With GGA-PBEsol, we obtain for SrTiO3 in its perovskite form ((110) film clamped to the lattice of LaNiO3, space group Imm2, pseudocubic axes a ≤ b, single domain at 0 K and fixed strain) (remark: the same calculation in r2SCAN+rVV10 missed its lab check; functionals disagree on whether it's polar; seems to include a switch that may be irreversible; the cell is polar, so this may be a frozen ferroelectric's response; r2SCAN+rVV10 missed a lab check of how strain shifts anatase's soft mode; omits the quantum motion that keeps real SrTiO3 non-polar) a polarization induced by 1 MV/cm (normal to the film, in the softer sense) of 36.30 μC/cm² and an energy density stored at 1 MV/cm (normal to the film, in the softer sense) of 4.75 J/cm³.
Calculations on a divacancy (V2) (V_Ge–V_Ge) in diamond-cubic germanium (Fd-3m) (at the measured lattice, charge -1, spin 1/2, about Cs symmetry, nucleus: Ge with 3 Ge at 2.47 to 2.54 Å, 4.49 Å from the atom with the most spin, mean of 2 alike) with r²SCAN on HSE06 geometries (remark: this charge is never the stable one; may be spin-contaminated; the isotropic part lacks core polarization) yield an isotropic ⁷³Ge hyperfine coupling a of -64.9 MHz and an axial ⁷³Ge hyperfine coupling b (A∥ = a + 2b) of -2.98 MHz.
Calculations on the bcc W(110) / δ-Ni2Si(010) junction (lower crystal first, 9:2 ratio of surface cells, max. strain 2.1%, 6° between close-packed directions of adjacent crystals) with PBEsol + SOC + Landauer transport (remark: the same calculation in r2SCAN missed its lab check on sharp joins of pure metals; an idealized interface) yield a specific resistance of 2.62 fΩ m², a mean electron reflection probability (incident from the lower W) of 65.2 %, a mean electron reflection probability (incident from the upper Ni2Si) of 64.8 % and a Landauer conductance per area of 0.2477 ×10¹⁵ S/m².
Calculations on MoOCl4 adsorbed on a full inhibitor layer of aniline (bound by aniline → C6H6N* + ½ H2; 2.6 per nm²), less one molecule per cell, on clean Mo(110) surface (A = 1.54 nm², P = 10 Pa) with transition-state theory on optB88-vdW//r²SCAN+rVV10 (remark: not checked against measurements; with estimated vibrations) yield a log10 of the equilibrium fractional coverage by the intact molecule, ignoring reactions (400 °C) of 0.0.
With binary-encounter-Bethe (BEB) theory on Hartree-Fock orbitals with an ωB97M-V threshold, we obtain for gaseous BCl2(StBu) (name: (tert-butanethiolato)dichloroborane) (remark: not checked against measurements) an electron-impact ionization rate coefficient (Maxwellian electrons, kT = 2 eV) of 3.8e-16 m³/s, an electron-impact ionization rate coefficient (Maxwellian electrons, kT = 3 eV) of 3.4e-15 m³/s, an electron-impact ionization rate coefficient (Maxwellian electrons, kT = 5 eV) of 2.5e-14 m³/s and an electron-impact ionization rate coefficient (Maxwellian electrons, kT = 10 eV) of 1.4e-13 m³/s.
Calculations on antisite silicon on the nickel sublattice in dinickel silicide (Pnma) (Ni 4c site with nearest-neighbor Si at 2.29 Å) with PBEsol + defect scattering theory (remark: not checked against measurements) yield a residual resistivity in the dilute limit (averaged over directions) of 20.6 μΩ cm per at.%.
With r²SCAN, we obtain for an O atom (bonded to 3 Ga and 1 Zn; 2.71 Å from the defect) at an O vacancy (charge +2; the missing O was bonded to 1 In, 1 Ga and 1 Zn; nearest metals Zn at 1.7 Å, Ga at 2.0 Å, In at 2.3 Å, Ga at 2.6 Å and Ga at 2.8 Å) in amorphous oxide with a metal composition of In:Ga:Zn = 1:3:2 (remark: not checked against measurements; a learned potential made the glass; without the cell's charged background, about 0.2 eV higher per unit of positive charge; with the core hole its sign may differ) an initial-state O 1s binding-energy shift (relative to its element's mean in the defect-free film) of 1.40 eV and an initial-state O 1s binding-energy shift (relative to the same atom without the defect) of 0.56 eV.
Calculations on interstitial F in amorphous In-Ga-Zn-O with an In:Ga:Zn atomic ratio of 1:1:2 (Fermi energy at EC, chemical potential set by ½F2) with r²SCAN (remark: a learned potential made the glass; not checked against measurements) yield a standard deviation over sites of the formation energy (charge -1) of 0.30 eV.
With transition-state theory on rev-vdW-DF2//r²SCAN+rVV10, we obtain for the reaction O-H* + TiCl4 → O-TiCl3* + HCl at a full inhibitor layer of aniline (bound by aniline + OH* → C6H6N* + H2O; 2.7 per nm²) on amorphous TiO2 with 4.1 OH/nm² (A = 1.46 nm², P = 10 Pa) (remark: not checked against measurements; one patch of a glass that a learned potential made; with estimated vibrations) a Arrhenius activation energy of the reaction from the adsorbed state (250 °C) of 0.73 eV, a log10 of the rate constant of the reaction from the adsorbed state in s⁻¹ (250 °C) of 6.0 and a log10 of the reaction probability per collision (250 °C) of 0.0.
With PBE0-D3(BJ), we obtain for gaseous Al(C2H5)2I a Al-C distance (centre to ligand) of 1.954 Å, a Al-I distance (centre to ligand) of 2.497 Å, an intrinsic atomic orbital charge on the central Al of 0.92 e and a Bader charge on the central Al of 2.23 e.
With r²SCAN+rVV10, we obtain for CF3 on clean α-Al2O3(0001) (0.73 intact molecules per nm²) a shortest bond from adsorbate F to surface Al of 2.05 Å and a largest change in C-F bond length on adsorption of 0.065 Å.
With r²SCAN+rVV10, we obtain for one Ru adatom on unsupported graphene with one missing C atom, under 2% biaxial tension (at the transition state for crossing the sheet) (remark: the spin state depends on the k-mesh) a Hirshfeld moment of Ru of 0.88 μB and a net spin moment of 1 μB.
Calculations on the etch step *IrF + *F → IrF2(g) (the Ir is an adatom, and takes F from the terrace) on Ir(111) with its terrace covered by 1.0 F per nm² (A = 1.02 nm² per surface cell) with r²SCAN+rVV10 (remark: a structure isn't fully relaxed) yield a Ir-F distance at the transition state (a bond that the reaction forms) of 2.01 Å, a Ir-F distance at the transition state (a bond that the reaction breaks) of 2.83 Å and a lower bound on the transition state's imaginary frequency of 92 cm-1.
With rev-vdW-DF2//r²SCAN+rVV10, we obtain for the reaction Ru(chd)(CO)3 → Ru(chd)(CO)2* + CO* (Ru(chd)(CO)3 = tricarbonyl(1,3-cyclohexadiene)ruthenium) at a full inhibitor layer of acetylacetone (enol) (bound by Hacac → C5H7O2* + ½ H2; 3.4 per nm²) on pristine (100) surface of TiN (slab cell with a surface area of 1.78 nm²) (remark: not checked against measurements; from a constrained structure, not a true saddle) a transition-state energy (relative to the separated reactants) of 3.08 eV and a shift of the transition-state energy by the inhibitor (inhibited less uninhibited surface, each at its best site) of 3.54 eV.
With r²SCAN+rVV10, we obtain for substitutional carbon on the selenium site in monoclinic arsenic selenide (4e Wyckoff site, 2 As neighbours, mean distance 2.41 Å) a Bader charge of the C atom (defect charge 0) of -0.99 e and a Bader charge of the C atom (defect charge -2) of -1.30 e.
With HSE06-D3(BJ)//r²SCAN+rVV10, we obtain for a neutral N atom on C's site in H-covered 4H-SiC(11-20) (1.07 nm² cell) (remark: r2SCAN+rVV10 missed its lab check; includes a rearrangement of the surface; its electronic state is in doubt; may include the trapping of the dopant's carrier) a segregation energy from the fifth atomic layer to the second atomic layer (negative if favourable) of 0.13 eV.
Calculations on the decomposition of surface-bound RuO3 to surface-bound RuO2 and O on Ru(0001) already carrying 9.8 O adatoms per nm² (lateral cell area: 1.02 nm²) with r²SCAN+rVV10//rev-vdW-DF2 (remark: the same calculation in rev-vdW-DF2 missed its lab check on clean surfaces' barriers; any barrier to entering the layer is left out) yield an energy of the transition state relative to the gas-phase reactant of -3.47 eV.
With r²SCAN on r²SCAN+rVV10 geometries, we obtain for intact adsorbed CF on clean Rh(111) surface (adsorbed at a surface density of 1.01 × 10¹⁴ per cm²) a work function with the adsorbate of 5.28 eV.
Calculations on a free-standing cubic (P-43m) ZrO2(111) slab with 5 cation layers (at -1.5% biaxial strain, bare, held to its symmetry) with r²SCAN+rVV10 (remark: not checked against measurements; keeps its phase only while its symmetry is held) yield a mean bond length of O bound to 3 cations (at the polarization's negative face) of 2.21 Å, a mean Bader charge of O bound to 3 cations (at the polarization's negative face) of -1.34 e, a mean bond length of O bound to 4 cations (at the polarization's negative face) of 2.19 Å and a mean Bader charge of O bound to 4 cations (at the polarization's negative face) of -1.35 e.
Calculations on an In atom (bonded to 6 O at 2.06 to 2.51 Å) in amorphous oxide with a metal composition of In:Ga:Zn = 3:1:1 (melt-quench model no. 2, without defects) with r²SCAN (remark: such values missed their lab check, which had only other elements; a learned potential made the glass) yield a quadrupole coupling C_Q of ¹¹⁵In of -288 MHz and a field-gradient asymmetry η of 0.38.
Calculations on V_O + N near the interface of a-HfO2 on a-In2O3 (0.0 Å from interface 1 on the amorphous HfO2 side) with HISS (remark: one site in one model; shallow levels aren't counted; includes a wider rearrangement of the stack) yield a stable charge with the Fermi level at the VBM of amorphous In2O3 of 4 e and a stable charge with the Fermi level at the CBM of amorphous In2O3 of -1 e.
Calculations on SiClF adsorbed on Si-terminated PtSi(011) (axes b < a < c) with r²SCAN+rVV10//rev-vdW-DF2 (remark: the same calculation in rev-vdW-DF2 missed its lab check) yield a formation energy (against HF(g), SiH4(g), HCl(g) and H2(g)) of -2.74 eV.
With GGA-PBEsol, we obtain for the band of the Hf-Cl stretch of Cl bonded to Hf (one mode per cell) at the reacting site before the step (O)2HfCl2* + H2O → (O)2HfCl(OH)* + HCl (earlier: HfCl4 binds at O-H and loses Cl as HCl, then the grafted group loses Cl as HCl to another O-H) on hydroxylated m-HfO2(-111) with 2.3 terminal and 2.3 bridging OH groups per nm² (A_cell = 1.3 nm²) (remark: such values missed their lab check in r2SCAN+rVV10) a harmonic wavenumber of 366 cm-1.
With r²SCAN, we obtain for Al on Zn's site in InGaZnO4 (P2/m) (Ga and Zn ordered in rows, charge +1, Cs symmetry, local vibrational mode: the highest of 2) (remark: its lab check passed, but had no case like this; may lie within the host's longitudinal optical band) a harmonic wavenumber of 731 cm-1.